Relaxed structures from a DFT study of a Si vacancy near the interface of SiO2 on relaxed Si0.75Ge0.25(001)

They can include metastable forms and reference structures, such as a clean host or a free molecule. Learned potentials proposed many of the starting structures, and made any amorphous part.

A periodic cell (Ge24H4O72Si111, charge -3, net moment 1 μB), relaxed in r2SCAN:
211
Lattice="10.9898 0 0 0 10.9898 0 0.0872 0.6446 30.3031" pbc="T T T"
H 2.712 8.321 0.076
O 10.566 5.28 0.161
O 10.918 0.333 0.322
O 5.286 9.081 0.421
O 3.484 10.906 0.396
Ge 6.58 1.168 0.58
Ge 1.724 7.305 0.639
Si 4.68 4.704 0.716
Si 0.961 1.508 0.822
Si 6.557 6.251 0.793
Si 9.862 10.168 0.835
Si 9.477 4.347 0.933
Si 2.719 0.357 1.83
Si 5.734 8.217 1.767
Si 5.544 2.879 1.948
Si 2.873 5.652 1.94
Si 0.076 8.473 1.989
Si 8.185 0.164 2.087
Si 10.818 2.932 2.192
Si 8.177 5.612 2.326
Si 4.117 1.57 3.297
Si 1.428 4.288 3.309
Si 4.186 7.075 3.28
Si 6.92 9.622 3.319
Si 1.521 9.796 3.28
Si 9.659 7.106 3.38
Si 9.511 1.518 3.508
Si 6.88 4.096 3.508
Ge 5.46 11.046 4.637
Si 2.761 2.908 4.695
Ge 0.014 5.632 4.716
Ge 5.452 5.577 4.715
Si 2.82 8.411 4.672
Ge 11 11.065 4.701
Si 8.298 8.385 4.773
Si 8.239 2.846 4.908
Ge 1.395 1.508 6.113
Ge 1.428 7.036 6.113
Ge 6.904 6.956 6.128
Si 4.118 9.716 6.121
Ge 6.839 1.421 6.176
Si 4.086 4.221 6.15
Si 9.636 4.241 6.17
Si 9.636 9.716 6.171
Si 5.45 2.84 7.516
Si 10.979 2.855 7.511
Si 2.746 5.592 7.507
Si 8.256 5.56 7.54
Si 5.484 8.349 7.476
Si 10.986 8.348 7.531
Si 2.757 11.065 7.498
Si 8.262 11.054 7.537
Si 1.375 4.203 8.848
Si 4.117 6.979 8.845
Si 4.095 1.46 8.871
Si 9.605 1.478 8.877
Si 6.882 4.151 8.886
Si 9.587 6.971 8.875
Si 1.398 9.689 8.89
Si 6.872 9.673 8.852
Si 2.743 2.848 10.206
Ge 10.935 5.528 10.231
Ge 5.476 5.565 10.229
Si 8.21 8.331 10.235
Ge 5.477 11.034 10.249
Si 8.246 2.785 10.292
Si 2.773 8.316 10.257
Ge 10.958 11.051 10.271
Si 4.097 4.164 11.604
Ge 1.369 6.908 11.625
Si 9.556 9.644 11.644
Ge 6.897 1.365 11.741
Ge 1.399 1.495 11.655
Si 9.56 4.177 11.674
Ge 6.865 6.957 11.68
Si 4.136 9.653 11.678
Si 10.878 8.228 12.948
Si 10.948 2.834 13.038
Si 5.498 2.87 12.98
Si 2.719 5.473 12.999
Si 2.791 11.063 12.999
Si 8.267 5.597 13.058
Si 5.436 8.268 13.118
Si 8.224 10.863 13.187
Si 1.286 9.658 14.153
Si 4.177 1.496 14.34
Si 9.575 1.444 14.371
Si 1.357 4.149 14.437
Si 6.752 4.319 14.357
Si 4.017 6.834 14.373
Si 9.455 7.087 14.463
Si 6.876 9.39 14.677
Si 8.197 2.931 15.588
Si 2.579 8.296 15.553
Ge 10.984 5.691 15.726
Ge 10.934 10.952 15.683
Ge 5.596 11.087 15.744
Si 2.71 2.699 15.774
Ge 5.559 5.81 15.876
Ge 3.646 10.027 16.734
Si 7.79 8.312 16.761
Si 1.891 0.682 16.89
Si 4.138 4.207 16.938
Si 0.803 7.626 16.97
Si 9.963 9.22 17.018
Si 7.091 1.539 17.057
Ge 9.605 4.188 17.061
O 7.929 6.827 17.542
H 10.494 3.162 17.778
O 8.343 0.98 18.017
O 6.809 9.013 17.997
O 3.211 5.021 18.113
Si 5.382 2.637 18.179
H 3.803 9.575 18.178
Si 8.618 5.755 18.541
O 1.798 0.626 18.586
O 4.295 1.457 18.581
O 1.133 7.52 18.62
O 9.869 9.874 18.582
Si 8.952 11.053 19.195
Si 2.308 4.521 19.347
O 0.79 5.05 19.306
Si 2.901 1.506 19.38
O 2.211 2.944 19.406
O 9.719 6.607 19.421
Si 0.321 6.562 19.632
Si 6.66 9.28 19.569
O 5.791 3.244 19.652
O 7.699 5.063 19.716
O 5.129 9.654 20.046
O 7.66 10.481 20.014
O 9.871 0.892 20.278
Si 6.487 4.386 20.523
O 7.055 8.018 20.554
O 3.702 7.491 20.721
O 2.895 4.989 20.784
O 3.281 1.153 20.915
O 5.44 5.56 20.863
O 0.706 6.889 21.178
Si 4.26 8.923 21.209
Si 3.983 6.019 21.322
Si 10.434 0.461 21.728
O 2.986 9.744 21.76
O 6.878 3.64 21.93
O 10.138 9.878 21.937
O 1.025 0.623 21.99
Si 2.599 11.284 22.081
Si 6.81 8.065 22.156
O 5.313 8.637 22.434
Si 0.361 6.698 22.728
O 7.035 6.619 22.823
O 9.664 1.29 22.88
O 3.915 6.024 22.94
O 7.835 9.071 22.884
O 10.04 7.562 23.064
Si 9.425 9.033 23.093
O 10.871 5.21 23.169
Si 6.435 3.231 23.431
O 3.163 0.623 23.562
O 5.142 2.276 23.589
O 1.638 7.095 23.658
O 7.617 2.381 24.104
Si 9.148 1.955 24.246
Si 3.02 6.446 24.213
O 6.164 4.599 24.27
Si 7.05 5.957 24.293
Si 4.097 1.496 24.549
Si 10.044 4.852 24.516
O 10.024 3.251 24.589
O 8.567 5.503 24.599
O 9.69 9.561 24.568
O 2.742 5.142 25.117
O 3.833 7.502 25.133
O 3.165 2.581 25.292
O 6.443 7.027 25.359
O 9.262 0.953 25.505
O 4.786 0.597 25.73
O 10.837 5.368 25.82
Si 9.963 10.524 25.791
O 0.581 10.682 25.919
Si 3.192 3.962 26.114
Si 5.116 7.609 26.124
O 5.24 9.158 26.584
O 4.632 4.213 26.795
Si 4.512 10.559 26.977
O 9.372 9.863 27.142
O 2.907 10.353 27.091
Si 1.411 10.891 27.294
O 2.205 3.873 27.366
Si 10.599 5.199 27.403
O 4.922 6.718 27.463
O 1.324 1.457 27.65
O 9.105 5.702 27.77
O 10.741 3.649 27.904
Si 5.163 5.19 27.972
O 6.723 4.789 28.099
O 0.725 6.141 28.113
Si 1.193 2.954 28.205
O 0.657 10.039 28.444
O 5.01 11.082 28.441
Si 10.09 9.553 28.561
Si 7.958 5.465 28.884
O 10.145 8.003 28.945
O 4.439 5.012 29.406
Si 0.332 6.987 29.452
H 7.378 2.344 29.645
O 7.388 6.831 29.577
O 9.273 10.318 29.714
O 1.549 2.955 29.771
O 8.548 4.467 30.031
Si 5.047 11.189 30.099

A periodic cell (Ge24H4O72Si111, charge -3, net moment 1 μB), relaxed in r2SCAN:
211
Lattice="10.9898 0 0 0 10.9898 0 0.0872 0.6446 30.3031" pbc="T T T"
H 2.713 8.33 0.023
O 10.589 5.265 0.132
O 10.912 0.38 0.3
O 5.28 9.108 0.428
O 3.487 10.941 0.384
Ge 6.584 1.203 0.576
Ge 1.72 7.321 0.589
Si 4.681 4.708 0.721
Si 0.956 1.54 0.841
Si 6.557 6.264 0.757
Si 9.861 10.205 0.806
Si 9.486 4.362 0.917
Si 2.726 0.387 1.821
Si 5.747 8.233 1.754
Si 2.872 5.687 1.914
Si 0.088 8.508 1.949
Si 5.561 2.91 1.959
Si 8.195 0.203 2.07
Si 10.815 2.964 2.204
Si 8.188 5.651 2.291
Si 4.123 1.604 3.287
Si 1.434 4.332 3.291
Si 4.192 7.106 3.258
Si 9.668 7.151 3.344
Si 6.928 9.661 3.293
Si 1.529 9.825 3.258
Si 9.509 1.552 3.507
Si 6.9 4.146 3.497
Ge 5.477 0.1 4.614
Ge 0.023 0.114 4.679
Si 2.774 2.959 4.673
Ge 5.468 5.628 4.698
Ge 0.025 5.687 4.687
Si 8.315 8.439 4.74
Si 2.839 8.453 4.651
Si 8.252 2.898 4.9
Ge 1.405 1.561 6.08
Si 4.097 4.277 6.126
Si 9.654 4.303 6.146
Ge 6.92 7.028 6.098
Ge 1.44 7.088 6.086
Si 4.135 9.771 6.096
Si 9.642 9.767 6.148
Ge 6.844 1.476 6.156
Si 5.46 2.904 7.492
Si 11.003 2.918 7.479
Si 2.759 5.649 7.484
Si 8.281 5.645 7.5
Si 5.506 8.42 7.457
Si 11.006 8.41 7.498
Si 2.779 11.134 7.462
Si 8.278 11.12 7.512
Si 4.101 1.532 8.847
Si 9.626 1.55 8.841
Si 6.898 4.248 8.825
Si 1.4 4.252 8.831
Si 4.127 7.051 8.811
Si 1.41 9.769 8.839
Si 6.888 9.755 8.838
Si 9.628 7.03 8.852
Si 2.756 2.904 10.212
Si 8.269 2.908 10.213
Ge 5.484 5.633 10.186
Ge 10.964 5.569 10.218
Si 2.777 8.4 10.204
Si 8.27 8.423 10.188
Ge 5.486 11.131 10.23
Ge 11.005 11.146 10.231
Ge 6.915 1.548 11.649
Si 4.11 4.247 11.59
Ge 1.406 6.974 11.584
Ge 6.894 7.05 11.58
Si 4.092 9.757 11.627
Si 9.595 9.767 11.595
Ge 1.397 1.581 11.686
Si 9.608 4.196 11.667
Si 8.254 5.643 12.947
Si 10.963 8.352 12.88
Si 5.493 2.958 12.99
Si 2.747 5.547 12.998
Si 5.485 8.406 12.963
Si 2.759 11.125 13.033
Si 8.315 11.159 13.026
Si 10.925 2.844 13.137
Si 1.317 9.664 14.236
Si 6.862 4.368 14.34
Si 4.123 6.971 14.259
Si 9.602 7.016 14.28
Si 6.941 9.716 14.293
Si 4.177 1.556 14.351
Si 1.373 4.226 14.458
Si 9.704 1.345 14.57
Si 2.738 8.328 15.53
Si 8.305 2.979 15.554
Si 8.51 8.589 15.64
Ge 5.658 11.152 15.7
Si 2.664 2.698 15.796
Ge 0.055 5.822 15.803
Ge 5.52 5.808 15.762
Ge 10.796 10.122 16.265
Ge 3.722 10.09 16.732
Si 0.921 7.874 16.928
Si 1.784 0.547 16.989
Si 7.069 1.675 16.997
Si 4.106 4.239 16.973
Si 7.012 7.351 17.04
Ge 9.736 4.168 17.102
H 10.754 3.128 17.592
O 9.979 10.259 18.017
O 8.197 1.247 18.128
O 3.224 5.131 18.1
O 7.571 6.194 18.053
O 6.351 8.417 18.134
Si 5.382 2.695 18.183
H 3.948 9.603 18.159
O 1.045 7.678 18.6
O 1.862 0.596 18.69
O 4.337 1.509 18.656
Si 8.737 5.433 18.86
Si 8.987 11.08 18.928
O 2.245 3.003 19.342
Si 2.354 4.584 19.341
O 0.857 5.153 19.294
Si 2.924 1.553 19.425
O 9.732 6.586 19.471
O 5.941 3.257 19.614
Si 0.344 6.652 19.622
Si 6.623 9.078 19.578
O 7.782 10.177 19.58
O 9.794 0.78 20.205
O 8.046 4.736 20.176
O 5.205 9.685 20.157
Si 6.584 4.264 20.662
O 7.062 7.982 20.722
O 2.993 5.005 20.766
O 5.568 5.509 20.845
O 3.841 7.487 20.793
O 3.223 1.245 20.991
O 0.758 6.944 21.171
Si 4.117 5.988 21.331
Si 4.308 8.952 21.294
Si 10.347 11.354 21.649
O 2.995 9.766 21.746
O 0.94 0.54 21.948
O 10.063 9.776 21.864
O 6.729 3.478 22.07
Si 2.529 11.285 22.083
Si 6.797 8.064 22.313
O 5.321 8.707 22.566
Si 0.428 6.672 22.717
O 9.546 1.176 22.808
O 4.022 5.941 22.949
O 6.933 6.59 22.942
O 10.932 5.178 23.135
O 10.104 7.512 23.103
O 7.871 8.996 23.072
Si 9.478 8.978 23.122
O 3.041 0.603 23.592
Si 6.372 3.134 23.593
O 1.729 7.027 23.633
O 5.044 2.244 23.746
Si 9.114 1.872 24.19
O 7.557 2.24 24.2
Si 3.099 6.368 24.203
O 9.983 3.195 24.418
O 6.203 4.524 24.42
Si 7.063 5.899 24.389
Si 10.066 4.792 24.453
O 9.906 9.567 24.535
Si 3.978 1.415 24.625
O 8.608 5.481 24.573
O 2.805 5.059 25.099
O 3.896 7.427 25.134
O 3.052 2.477 25.412
O 9.338 0.925 25.476
O 6.497 6.955 25.495
O 10.85 5.228 25.792
Si 10.059 10.518 25.788
O 4.694 11.468 25.751
O 0.659 10.722 26
Si 3.17 3.9 26.152
Si 5.13 7.536 26.187
O 5.233 9.079 26.671
O 4.618 4.097 26.84
Si 4.503 10.485 27.043
O 9.412 9.842 27.111
O 2.911 10.269 27.25
O 2.172 3.914 27.399
Si 10.585 5.15 27.379
Si 1.442 10.887 27.403
O 4.862 6.625 27.496
O 9.086 5.66 27.727
O 1.404 1.453 27.773
O 10.732 3.618 27.941
Si 5.143 5.101 27.996
O 6.713 4.74 28.107
O 0.681 6.152 28.058
Si 1.202 2.968 28.259
O 0.633 10.038 28.514
O 5.053 11.087 28.454
Si 10.066 9.549 28.563
Si 7.951 5.445 28.862
O 10.105 7.998 28.952
O 4.434 4.928 29.436
Si 0.316 6.986 29.412
O 7.377 6.821 29.536
H 7.367 2.373 29.63
O 9.247 10.341 29.698
O 1.556 3.029 29.822
O 8.554 4.474 30.023
Si 5.057 11.217 30.107

A periodic cell (Ge24H4O72Si111, charge -3, net moment 1 μB), relaxed in r2SCAN:
211
Lattice="10.9898 0 0 0 10.9898 0 0.0872 0.6446 30.3031" pbc="T T T"
H 2.713 8.339 0.021
O 10.591 5.271 0.134
O 10.911 0.389 0.295
O 5.278 9.115 0.426
O 3.484 10.947 0.382
Ge 6.579 1.213 0.572
Ge 1.72 7.331 0.59
Si 4.68 4.715 0.72
Si 0.955 1.547 0.842
Si 6.555 6.271 0.754
Si 9.859 10.215 0.8
Si 9.486 4.37 0.919
Si 2.724 0.394 1.82
Si 5.747 8.241 1.751
Si 2.872 5.695 1.91
Si 0.085 8.519 1.945
Si 5.559 2.918 1.957
Si 8.193 0.213 2.062
Si 10.814 2.972 2.203
Si 8.187 5.66 2.289
Si 4.12 1.614 3.285
Si 1.432 4.343 3.287
Si 4.19 7.115 3.253
Si 9.665 7.163 3.341
Si 6.927 9.672 3.287
Si 1.525 9.835 3.256
Si 9.504 1.562 3.501
Si 6.897 4.157 3.494
Ge 5.475 0.11 4.609
Si 2.836 8.464 4.645
Ge 0.018 0.129 4.672
Si 2.771 2.971 4.668
Ge 5.466 5.64 4.693
Ge 0.024 5.698 4.681
Si 8.313 8.453 4.736
Si 8.249 2.909 4.895
Ge 1.4 1.575 6.073
Si 4.093 4.291 6.119
Si 9.651 4.316 6.139
Ge 6.916 7.043 6.091
Ge 1.438 7.1 6.08
Si 4.131 9.783 6.089
Si 9.638 9.785 6.142
Ge 6.84 1.489 6.15
Si 5.456 2.919 7.483
Si 10.999 2.932 7.473
Si 2.757 5.662 7.478
Si 8.279 5.661 7.49
Si 5.502 8.434 7.451
Si 11.006 8.43 7.485
Si 2.774 11.147 7.452
Si 8.271 11.135 7.509
Si 4.094 1.546 8.835
Si 9.622 1.565 8.836
Si 1.396 4.267 8.823
Si 6.896 4.263 8.813
Si 4.126 7.063 8.806
Si 9.626 7.056 8.834
Si 1.411 9.781 8.833
Si 6.878 9.771 8.835
Si 2.752 2.914 10.202
Si 8.263 2.927 10.204
Ge 5.484 5.645 10.18
Ge 10.962 5.601 10.195
Si 2.78 8.414 10.201
Si 8.268 8.441 10.179
Ge 5.472 11.149 10.226
Ge 11.004 11.158 10.221
Ge 6.908 1.562 11.636
Si 9.606 4.237 11.635
Si 4.108 4.255 11.579
Ge 1.408 6.988 11.576
Ge 6.893 7.068 11.571
Si 4.084 9.773 11.634
Si 9.59 9.785 11.587
Ge 1.388 1.596 11.677
Si 8.247 5.657 12.939
Si 10.956 8.361 12.87
Si 5.485 2.967 12.983
Si 2.75 5.556 12.988
Si 5.498 8.427 12.963
Si 2.733 11.133 13.045
Si 8.332 11.203 13.012
Si 10.909 2.885 13.091
Si 4.14 6.973 14.244
Si 4.171 1.558 14.346
Si 6.859 4.376 14.334
Si 9.611 7.015 14.274
Si 1.297 9.652 14.254
Si 6.97 9.746 14.282
Si 1.376 4.219 14.435
Si 9.748 1.387 14.528
Si 8.312 2.977 15.516
Si 2.751 8.315 15.517
Si 8.53 8.594 15.634
Ge 5.66 11.158 15.69
Si 2.648 2.681 15.791
Ge 0.057 5.79 15.788
Ge 5.521 5.809 15.762
Ge 10.823 9.933 16.371
Ge 3.728 10.08 16.72
Si 0.982 7.773 16.938
Si 1.766 0.503 17.019
Si 7.101 1.664 16.977
Si 4.107 4.216 16.967
Si 7.023 7.357 17.044
Ge 9.728 4.149 17.087
H 10.746 3.11 17.578
O 8.258 1.198 18.064
O 3.235 5.098 18.11
O 7.587 6.203 18.056
O 6.37 8.43 18.135
H 3.959 9.582 18.142
O 9.979 10.148 18.09
Si 5.407 2.674 18.171
O 4.371 1.477 18.647
O 1.111 7.591 18.606
O 1.895 0.552 18.716
Si 8.747 5.42 18.85
Si 8.995 11.048 18.936
O 0.865 5.085 19.318
Si 2.967 1.514 19.431
O 2.284 2.961 19.351
Si 2.373 4.542 19.354
O 9.759 6.558 19.463
O 5.932 3.263 19.604
Si 0.37 6.594 19.629
Si 6.617 9.086 19.585
O 7.752 10.211 19.604
O 9.802 0.777 20.197
O 8.05 4.726 20.164
O 5.189 9.671 20.159
Si 6.587 4.261 20.654
O 7.069 7.987 20.721
O 3.013 4.976 20.775
O 5.58 5.513 20.848
O 3.836 7.472 20.801
O 3.272 1.21 20.997
O 0.777 6.903 21.175
Si 4.124 5.975 21.336
Si 4.303 8.936 21.304
Si 10.363 11.359 21.642
O 2.99 9.745 21.767
O 0.959 0.55 21.93
O 10.08 9.782 21.867
O 6.726 3.471 22.059
Si 2.542 11.273 22.087
Si 6.808 8.064 22.313
O 5.328 8.698 22.567
Si 0.432 6.653 22.72
O 9.568 1.189 22.798
O 6.95 6.59 22.941
O 4.027 5.933 22.954
O 10.931 5.164 23.146
O 10.106 7.503 23.077
O 7.883 9.001 23.067
Si 9.491 8.973 23.115
O 3.044 0.598 23.598
Si 6.373 3.131 23.584
O 1.728 7.016 23.639
O 5.043 2.245 23.746
Si 9.116 1.867 24.184
O 7.56 2.235 24.182
Si 3.102 6.362 24.206
O 9.981 3.188 24.445
O 6.209 4.522 24.411
Si 7.068 5.897 24.389
Si 10.067 4.785 24.466
O 9.932 9.543 24.533
Si 3.982 1.413 24.628
O 8.612 5.479 24.582
O 2.81 5.053 25.101
O 3.896 7.425 25.135
O 3.055 2.471 25.419
O 9.322 0.901 25.458
O 6.496 6.953 25.492
O 4.703 11.466 25.75
O 10.856 5.23 25.799
Si 10.062 10.507 25.782
O 0.657 10.736 25.999
Si 3.175 3.895 26.156
Si 5.13 7.535 26.186
O 5.232 9.077 26.672
O 4.624 4.093 26.84
Si 4.504 10.485 27.042
O 9.415 9.832 27.105
O 2.911 10.273 27.243
O 2.176 3.916 27.402
Si 10.589 5.154 27.386
Si 1.442 10.893 27.402
O 4.862 6.622 27.494
O 9.09 5.665 27.73
O 1.409 1.456 27.781
O 10.736 3.622 27.947
Si 5.146 5.1 27.996
O 6.717 4.743 28.105
O 0.685 6.156 28.062
Si 1.207 2.972 28.264
O 0.634 10.039 28.509
O 5.051 11.09 28.452
Si 10.068 9.551 28.561
Si 7.953 5.451 28.862
O 10.105 8.002 28.956
O 4.436 4.929 29.436
Si 0.318 6.992 29.416
O 7.377 6.827 29.533
H 7.359 2.384 29.625
O 9.248 10.35 29.69
O 1.562 3.037 29.827
O 8.554 4.481 30.025
Si 5.054 11.224 30.105

A periodic cell (Ge24H4O72Si111, charge -1, net moment 1 μB), relaxed in r2SCAN:
211
Lattice="10.9898 0 0 0 10.9898 0 0.0872 0.6446 30.3031" pbc="T T T"
O 10.52 5.296 0.031
O 10.93 0.388 0.304
O 5.299 9.12 0.397
O 3.501 10.935 0.401
Ge 6.583 1.207 0.529
Ge 1.663 7.285 0.46
Si 4.672 4.718 0.721
Si 6.575 6.263 0.721
Si 9.87 10.203 0.761
Si 0.974 1.532 0.883
Si 9.492 4.38 0.894
Si 5.775 8.245 1.713
Si 2.749 0.385 1.833
Si 5.589 2.916 1.943
Si 2.851 5.73 1.878
Si 0.107 8.498 1.901
Si 8.206 0.224 2.032
Si 10.836 3.003 2.196
Si 8.208 5.679 2.276
Si 4.202 7.134 3.226
Si 1.537 9.819 3.244
Si 4.152 1.625 3.29
Si 1.453 4.367 3.29
Si 9.69 7.175 3.337
Si 6.948 9.693 3.276
Si 9.524 1.582 3.479
Si 6.924 4.174 3.481
Ge 5.523 0.148 4.631
Ge 0.074 0.171 4.669
Si 2.814 3.001 4.686
Ge 0.065 5.734 4.698
Ge 5.504 5.681 4.69
Si 2.872 8.483 4.665
Si 8.349 8.494 4.746
Si 8.284 2.938 4.901
Ge 1.445 1.614 6.093
Si 4.143 4.338 6.133
Ge 1.479 7.132 6.1
Ge 6.951 7.082 6.099
Si 4.174 9.823 6.104
Si 9.698 9.839 6.148
Ge 6.886 1.529 6.17
Si 9.691 4.354 6.151
Si 2.831 0.215 7.483
Si 8.339 0.213 7.533
Si 0.069 2.989 7.503
Si 5.525 2.976 7.51
Si 2.819 5.726 7.509
Si 8.327 5.716 7.513
Si 0.083 8.487 7.513
Si 5.559 8.484 7.478
Si 6.96 9.823 8.848
Si 4.167 1.61 8.862
Si 9.681 1.642 8.884
Si 1.452 4.343 8.854
Si 6.955 4.328 8.86
Si 4.186 7.127 8.855
Si 9.678 7.121 8.857
Si 1.48 9.84 8.877
Ge 5.581 0.229 10.232
Si 2.834 3.004 10.218
Ge 0.045 5.705 10.233
Ge 5.567 5.732 10.231
Si 8.329 8.501 10.224
Ge 0.072 0.228 10.253
Si 8.347 3.031 10.275
Si 2.86 8.491 10.271
Si 4.177 4.356 11.612
Si 9.663 9.836 11.635
Ge 6.988 1.633 11.672
Ge 1.476 1.665 11.653
Si 9.671 4.403 11.712
Ge 1.445 7.091 11.652
Ge 6.976 7.142 11.656
Si 4.241 9.848 11.662
Si 0.061 3.027 13.043
Si 5.586 3.077 12.99
Si 2.82 5.671 13.026
Si 11.018 8.477 12.999
Si 2.883 11.239 12.985
Si 8.362 5.848 13.114
Si 5.614 8.502 13.076
Si 8.384 11.228 13.055
Si 1.422 9.873 14.22
Si 4.249 1.685 14.309
Si 4.157 7.1 14.33
Si 9.778 1.605 14.409
Si 1.462 4.316 14.45
Si 6.937 4.467 14.384
Si 7.092 9.817 14.46
Si 9.709 7.241 14.582
Si 8.348 3.059 15.629
Si 2.731 8.475 15.579
Ge 5.659 11.262 15.647
Si 2.776 2.833 15.772
Ge 5.493 5.816 15.802
Ge 10.922 10.92 15.774
Ge 0.119 5.764 15.886
Si 8.422 8.656 16.138
Ge 3.758 10.235 16.733
Si 1.904 0.797 16.826
Si 7.092 1.655 16.963
Si 0.994 7.719 16.975
Si 4.174 4.257 17.058
Ge 9.773 4.167 17.221
Si 6.84 7.236 17.223
O 8.915 9.409 17.604
H 10.774 3.102 17.684
O 8.295 0.973 17.875
Si 5.449 2.673 18.234
O 3.289 5.096 18.215
O 7.513 6.095 18.177
H 3.986 9.851 18.184
O 6.074 8.209 18.323
O 1.829 0.692 18.512
O 4.344 1.558 18.736
O 1.069 7.704 18.65
Si 8.667 10.623 18.68
Si 8.742 5.432 18.978
O 0.884 5.179 19.311
Si 2.875 1.531 19.408
O 2.196 2.983 19.4
Si 2.359 4.556 19.423
O 9.748 6.618 19.489
O 7.354 10.224 19.545
O 6.101 3.251 19.601
Si 0.361 6.664 19.678
Si 6.342 8.991 19.708
O 9.818 11.041 19.795
O 8.09 4.773 20.329
O 4.945 9.581 20.302
Si 6.598 4.273 20.715
O 5.523 5.478 20.828
O 3.08 1.058 20.937
O 2.961 4.912 20.876
O 6.968 8.019 20.869
O 3.735 7.387 21.022
O 0.757 6.935 21.222
Si 10.199 11.021 21.382
Si 4.097 5.877 21.451
Si 4.162 8.858 21.521
O 9.917 9.503 21.833
O 0.758 11.329 21.772
O 2.848 9.658 21.97
O 6.631 3.469 22.103
Si 2.342 11.196 22.081
O 9.307 1.001 22.357
Si 6.725 8.01 22.47
O 5.256 8.674 22.736
Si 0.468 6.599 22.77
O 6.818 6.489 22.999
O 4.052 5.754 23.066
O 11.041 5.087 23.168
O 10.104 7.354 23.186
Si 9.465 8.809 23.204
O 7.852 8.837 23.283
O 2.794 0.694 23.564
Si 6.287 3.012 23.599
O 1.783 6.994 23.643
O 4.878 2.253 23.745
Si 8.973 1.699 23.79
O 9.707 3.115 23.886
O 7.393 1.913 23.995
Si 10.011 4.618 24.336
Si 3.106 6.292 24.268
Si 7.07 5.785 24.435
O 6.307 4.354 24.522
O 8.646 5.469 24.539
O 10.08 9.454 24.524
Si 3.815 1.399 24.609
O 9.418 0.868 25.099
O 2.711 5.035 25.186
O 3.923 7.353 25.173
O 2.955 2.444 25.486
O 6.51 6.835 25.556
Si 10.126 10.549 25.676
O 4.558 11.392 25.675
O 10.741 4.718 25.775
O 0.692 10.838 25.996
Si 3.106 3.868 26.212
Si 5.156 7.483 26.22
O 5.258 9.046 26.656
O 4.569 4.083 26.863
O 9.411 9.995 27.031
Si 4.471 10.432 26.999
O 2.896 10.155 27.256
Si 10.516 4.929 27.355
Si 1.469 10.87 27.412
O 2.14 3.904 27.481
O 4.873 6.61 27.555
O 9.025 5.472 27.696
O 1.538 1.403 27.894
O 0.563 6.064 27.915
Si 5.098 5.071 28.027
O 10.727 3.48 28.092
O 6.648 4.65 28.186
Si 1.241 2.91 28.353
O 5.015 11.082 28.409
Si 10.037 9.577 28.468
O 0.613 10.018 28.482
O 10.054 7.998 28.763
Si 7.92 5.357 28.869
Si 0.235 6.958 29.241
O 4.373 4.919 29.466
O 7.399 6.773 29.512
H 7.379 2.37 29.592
O 9.254 10.328 29.663
O 1.634 3.026 29.905
O 8.522 4.431 30.073
Si 5.047 11.217 30.058
H 2.765 8.952 30.257
